Simulation summary

When a vacant O site at the 180° domain wall lying in the (010) plane of the polar o-phase (Pca2₁) of Hf0.5Zr0.5O2 (with the tetragonal pattern reversed and the polar layers in register, which is locally Pbca, cations ordered in planes that alternate along c, at +1% biaxial strain across the polar axis, charge 0, defect at (0.25, 0.25, 0.25) of the non-polar parent's cell, 4-fold O site, one defect per 53 Å² of wall) is calculated with HSE06 on r2SCAN+rVV10 geometries (remark: not checked against measurements), the defect–domain-wall binding energy (positive = attractive) is 0.014 eV and the absolute domain-to-domain energy difference of the defect is 0.016 eV. We ran optB88-vdW//rev-vdW-DF2 on the elementary step Ni(CH2CHCH2)(CH2CHCH)* → Ni(CH2CHCH2)* + CH2CHCH* on NiSi(111) with mixed Ni/Si termination (remark: this method puts whole depositions too far uphill) and found that its energy of reaction with all species adsorbed separately is -0.56 eV. We ran r2SCAN + Boltzmann transport with a constant mean free path on B20 RhSi [P2_13] (r2SCAN structure) (remark: not checked against measurements) and found that its transverse orbital magnetoresistance Δρ/ρ at Bλ = 100 T nm (averaged over three axes) is 1.7 %, its transverse orbital magnetoresistance Δρ/ρ at Bλ = 1000 T nm (averaged over three axes) is 66 %, its orbital contribution to the longitudinal magnetoresistance at Bλ = 100 T nm, averaged over x, y and z is 0.32 % and its orbital contribution to the longitudinal magnetoresistance at Bλ = 1000 T nm, averaged over x, y and z is 5.7 %. We ran r2SCAN+rVV10//rev-vdW-DF2 on SiBr2N(CH3)2(ads) → SiBrN(CH3)2(ads) + Br(ads) on Si-terminated NbSi2(10-12) (remark: not checked against measurements) and found that its energy of reaction with all species adsorbed separately is -0.55 eV. We ran r2SCAN meta-GGA on an O atom (bonded to 2 Ga and 3 Zn at 1.86 to 2.35 Å) in low-density amorphous InGaZnO4 (5.53 g/cm³) (defect-free, quenched sample 3) (remark: such values missed their lab check; a learned potential made the glass) and found that its oxygen-17 quadrupolar coupling C_Q is 1.04 MHz and its electric-field-gradient (EFG) asymmetry η is 0.59. We ran ωB97M-V/SMD//B3LYP-D4 on the breaking of the germanium-hydrogen bond in Ge(SiH3)2F-H (a molecular model of SiGe) by the F⁻ ion in water (3 further explicit waters, etchant at 1 mol/L, associative path) (remark: this method missed its lab check; ωB97M-V's barriers for Ge and SiGe are far above those from measured etch rates) and found that its Gibbs free energy barrier at 25 °C (largest rise from the reactants or any preceding minimum) is 153.4 kJ mol⁻¹, its log10 of the reaction rate per bond in 1/s from the Eyring equation at 25 °C with 1 M etchant is -14.1 and its dilute-limit log k at 25 °C (k = second-order Eyring rate constant per bond in M⁻¹ s⁻¹) is -14.1. When an In atom (bonded to 4 O and 1 H; to 5 O without the defect; 1.95 Å from the defect) at an O vacancy holding one H (charge +1; as H on metal; the missing O was bonded to 3 In and 1 Zn; nearest metals Zn at 1.8 Å, In at 2.2 Å, In at 2.4 Å, In at 2.6 Å and In at 3.2 Å) in non-crystalline In–Ga–Zn oxide with [In]:[Ga]:[Zn] = 2:1:2 is calculated with r2SCAN meta-GGA (remark: such values missed their lab check, which had only other elements; a learned potential made the glass), the ¹¹⁵In NQCC (C_Q) is 269 MHz and the electric-field-gradient (EFG) asymmetry η is 0.59. We ran r2SCAN meta-GGA on Nb/N co-substituted tetragonal HfO2 of space group P42/nmc, with Nb on 3.12% of cation sites and N on 1.56% of anion sites (stress-free, one quasi-random Hf31NbO63N cell) (remark: not checked against measurements; the tetragonal cell has distorted in this method) and found that its pseudocubic short-axis length is 5.066 Å, its intermediate edge length of the pseudocubic cell is 5.087 Å and its maximum pseudocubic lattice parameter is 5.215 Å. When the gas-phase dissociation GaH(OH2) → Ga(OH2) + H is calculated with CCSD(T)//ωB97X-D3(BJ) (remark: not checked against measurements), the bond cleavage energy at 0 K is 2.87 eV. We ran ωB97M(2)//PBE0-D3(BJ) on the gas-phase reaction Mn(MeCp)(CO)3 + NH3 → Mn(NH2)(CO)3 + MeCpH (remark: not checked against measurements; the saddle lies below the separated products; far from the other functionals; the barrier from the reactants' complex may be much higher) and found that its apparent enthalpy barrier of the single step at 298 K, relative to infinitely separated reactants is 272.0 kJ mol⁻¹. When the reaction Mo(PhEt)2* → Mo(cyclo[C(CHCH3)CHCHCHCHCH])(PhEt)* + H* on Mo(110) precovered with 4.6 H per nm² (1.75 nm² cell, PhEt: ethylbenzene) is calculated with harmonic transition-state theory on r2SCAN+rVV10//rev-vdW-DF2 (remark: the same calculation in rev-vdW-DF2 missed its lab check on clean surfaces' barriers; any barrier to entering the layer is left out; may be too fast, as any rise to the separated fragments isn't counted), the log10 of the reactive sticking coefficient at 300 °C, neglecting site blocking by the layer is 0.0. When substitutional Si on the Hf site at the 90° head-to-tail (011) domain wall of orthorhombic Pca2_1 Hf0.5Zr0.5O2 (a twin that exchanges b and c, by the operation (a,c,b), cations ordered in planes that alternate along a, charge 0, defect at (0, 0, 0) of the non-polar parent's cell, one defect per 75 Å² of wall, wall moving with oxygen staying in its cation tetrahedron) is calculated with r2SCAN on r2SCAN+rVV10 geometries (remark: not checked against measurements), the ΔE‡ for motion of the undefected domain wall, same area of wall is 0.054 eV. We ran r2SCAN+rVV10 on the ligand transfer O* + SiF4 → O-SiF3* + F*, which hands F to a top Al atom (originally bonded to 3 O) on unmodified α-Al2O3(0001) surface (1.37 nm² cell) (remark: the saddle may be that of another motion) and found that its Bader charge of the reacting O atom at the transition state is -1.71 e, its Bader charge of the reacting Al atom at the transition state is 2.59 e, its Bader charge of the reacting Si atom at the transition state is 3.35 e and its Bader charge of the reacting F atom at the transition state is -0.88 e. When the reaction C2H6* → C2H5* + H* on Ru(0001) is calculated with harmonic transition-state theory on r2SCAN+rVV10//rev-vdW-DF2 (remark: the same calculation in rev-vdW-DF2 missed its lab check on barriers), the log₁₀ of the forward rate constant k_f (s⁻¹) at 200 °C is 7.4, the log₁₀ of the forward rate constant k_f (s⁻¹) at 300 °C is 8.2, the log₁₀ of the forward rate constant k_f (s⁻¹) at 400 °C is 8.8, the log10 of the reverse rate coefficient in s⁻¹ per surface site at 300 °C, for unit coverages of the reacting species is 4.9 and the log10 of the fraction of gas-phase collisions with the surface that lead to reaction at 300 °C is -2.8. We ran CCSD(T)//ωB97X-D3(BJ) on the gas-phase DEA reaction IrO2Br + e⁻ → IrO2 + Br⁻ (remark: not checked against measurements; some of this molecule's thresholds have a large triples correction) and found that its 0 K thermochemical limit for the reaction is -0.27 eV. We ran HISS on an S vacancy near the interface of amorphous HfO2 on monolayer MoS2 (1.5 Å into the monolayer MoS2 from interface 2, at a site bonded to 3 Mo, Fermi level at the VBM of monolayer MoS2, against orthorhombic S8) (remark: one site in one model; a broken-symmetry spin state; not checked against measurements) and found that its formation energy of the -1 charge state is 4.36 eV. When the coincidence interface of Ir(111) with Ti(0001) (matched at 16:13 surface cells, rotated by 13.9°, Ti strained by 2.7% and 2.7%) is calculated with GGA-PBEsol (remark: the same calculation in r2SCAN missed its lab check; an idealized interface; its electronic or magnetic state is unsure; the interface's composition is only metastable), the interfacial work of adhesion is 5.84 J/m2. We ran RPBE on rescaled r2SCAN geometries on a freestanding (110) thin film (t = 0.57 nm) of CuAl2 [I4/mcm] (5 atomic layers, both faces Al-terminated and cut 1.35 Å above the next Al layer, with 4.9 Cl atoms/nm² adsorbed in an ordered layer on the top face) (remark: this method missed its lab check on elements' work functions) and found that its work function Φ averaged over both faces is 4.41 eV. When a rutile TiO2 supercell (8 formula units) with 2 Y substituting for Ti and 2 Cl for O (lowest arrangement found, stress-free, space group Imma, the ideal rutile cell's axes a ≤ b) is calculated with GGA-PBEsol (remark: not checked against measurements), the unit-cell edge length a is 4.852 Å, the lattice parameter b is 4.852 Å, the cell parameter along the c axis is 3.165 Å, the cell volume divided by the number of formula units is 36.95 Å3 and the max. cell-angle deviation from 90° is 7.4 °. We ran TASK on r2SCAN geometries on SnO2 (tetragonal, P42/mnm) with 1.04% H occupancy of the O site (5.7×10²⁰ cm⁻³) (periodic array of neutral dopants, at the undoped r2SCAN lattice, no spin-orbit coupling) (remark: not checked against measurements) and found that its Fermi energy measured from the bottom of the conduction band in the dopant-free host with as many added electrons and a uniform neutralizing background is 0.829 eV. We ran CCSD(T)-corrected RPA+rSE//r2SCAN+rVV10 on HF adsorbed on amorphous SiO2 with 4.1 Si-CH3 per nm² (coverage 0.69 per nm², intact) (remark: not checked against measurements; one small patch, and a learned potential made the glass) and found that its adsorption energy E_ads (negative = exothermic) is -0.38 eV. We ran ωB97X-D3(BJ) on gaseous V(NEtMe)3 (name: tris(ethylmethylamido)vanadium) and found that its zero-point energy E_ZP is 9.042 eV. We ran r2SCAN ΔSCF on a Zn atom (with a share of the trapped electrons; neighbours O at 1.94, 1.98 and 2.00 Å; nearest metal Zn at 2.50 Å; 1.76 Å from the defect) at an O vacancy holding one H (charge -1; as H on metal; the missing O was bonded to 4 Zn; nearest metals Zn at 1.6 Å, Zn at 1.8 Å, Zn at 1.9 Å, Zn at 2.1 Å and Zn at 2.9 Å) in a-GaZnO (Ga:Zn = 1:2) (remark: not checked against measurements; a learned potential made the glass; it may ionize in a larger cell; metals trap two of the electrons, and in HSE06 such forms are almost never as stable as charge +1; without the cell's charged background, about 0.2 eV higher per unit of positive charge) and found that its Zn 2p XPS binding energy shift vs. the mean over Zn atoms in the defect-free film is -0.61 eV. We ran r2SCAN meta-GGA on an O atom (bonded to 1 Ga and 3 Zn; 3.60 Å from the defect) at interstitial H (charge +1; as a hydroxyl; nearest metals Zn at 2.4 Å, Zn at 2.4 Å, Zn at 2.5 Å, Ga at 2.6 Å and Ga at 2.7 Å) in a-GaZnO (Ga:Zn = 1:1) (remark: such values missed their lab check; a learned potential made the glass; includes a lasting rearrangement of the glass) and found that its oxygen-17 quadrupolar coupling C_Q is 1.82 MHz and its electric-field-gradient (EFG) asymmetry η is 0.26. When Al on Zr's site next to C on O's site in HfZrO4 [Pc] (polar orthorhombic phase, Hf and Zr in alternate (001) planes, charge +3, on the O site with 2 Zr at 2.04 to 2.16 Å and 1 Hf at 2.13 Å, atom: O with 1 C at 1.29 Å, 1 Zr at 2.17 Å and 1 Hf at 2.46 Å, 1.3 Å from the defect) is calculated with HSE06 ΔSCF on r2SCAN geometries (remark: such values missed their lab check), the O 1s binding energy shift with respect to the corresponding site in the pristine bulk is 3.32 eV and the ΔE_B(O 1s) relative to the perfect-crystal O site average is 3.08 eV. We ran transition-state theory on r2SCAN+rVV10 on dichlorodimethylsilane adsorbed on clean W(110) (1.13 nm² cell, gas at 10 Pa) and found that its common logarithm of the fraction of sites occupied by the intact molecule at equilibrium at 250 °C, disregarding reactions is -4.8. When the reaction RuO4 → RuO4* (in which the surface's Si-N bond parts) at a full inhibitor layer of 2,2,6,6-tetramethyl-3,5-heptanedione (enol) (bound by Hthd + NH2* → C11H19O2* + NH3; 1.7 per nm²), less one molecule per cell, on amorphous Si3N4 with 4.3 NH2 and 4.3 NH per nm² (1.16 nm² cell, gas at 10 Pa) is calculated with transition-state theory on optB88-vdW//r2SCAN+rVV10 (remark: not checked against measurements; from a constrained structure, not a true saddle; its edge-sharing tetrahedra may be unusually reactive; one patch of a glass that a learned potential made; the final products' energy is unknown; the reference layer relaxed to a lower form; the slab has a lower form; with estimated vibrations), the log10 of the net rate per site in s⁻¹ at 150 °C, for this reaction in the absence of competing ones is -42.4, the log10 of the net rate per site in s⁻¹ at 250 °C, for this reaction in the absence of competing ones is -34.1 and the log10 of the net rate per site in s⁻¹ at 350 °C, for this reaction in the absence of competing ones is -28.5. When N on O's site near the interface of amorphous Al2O3 on amorphous InGaZn4O7 (6.4 Å into the amorphous InGaZn4O7 from interface 1) is calculated with HISS (remark: one site in one model; a metastable level in HSE06; the same calculation in HSE06 missed its lab check), the 0/-1 trap level above the valence band edge of amorphous InGaZn4O7 is 1.41 eV. We ran r2SCAN-D4//ωB97X-D3(BJ) on the polar dissociation of an isolated NbF2Cl2 molecule to NbFCl2⁺ and F⁻ by electron impact (remark: not checked against measurements) and found that its 0 K thermochemical limit for the reaction is 10.44 eV. When the amorphous phase of Co65Al35 (melt-quenched, begun with parallel moments, atoms at rest, two spin channels in parallel) is calculated with LDA + Kubo-Greenwood on PBEsol geometries (remark: the same calculation in PBEsol missed its lab check on glasses; spin mixing could raise it; one sample is partly crystalline; a learned potential made the glass), the ρ_res is 119 micro-ohm cm. We ran r2SCAN+rVV10 on the reaction RuCp2 → C10H9Ru* + H* (by C-H scission; RuCp2 = bis(cyclopentadienyl)ruthenium) at a full inhibitor layer of 3-hexyne (bound by hexyne → C6H9* + ½ H2; 2.7 per nm²), less one molecule per cell, on clean Cu(111) (1.48 nm² cell) (remark: not checked against measurements; an unconfirmed saddle; the inhibitors move aside, over an unknown barrier) and found that its apparent activation energy relative to the separated reactants is 0.43 eV, its activation barrier from the adsorbed state is 1.33 eV and its increase in TS energy caused by the inhibitor, relative to the uninhibited surface, each at its best site is 0.21 eV. When polar o-phase HfO2 (Pca2_1) doped with Sc on 6.25% of cation sites, with 1.56% of the O sites vacant for charge compensation and a further 3.12% vacant uncompensated (stress-free, one quasi-random Hf30Sc2O61 cell) is calculated with HSE06 hybrid DFT (remark: not checked against measurements), the tr(ε^S)/3 (static, relative) is 20.9, the mean electronic dielectric constant is 4.68, the ε_aa(0) at fixed strain, a being the long axis is 18.5, the κ along b (static, fixed strain) is 22.0 and the ε_33^S (static, polar axis c) is 22.2.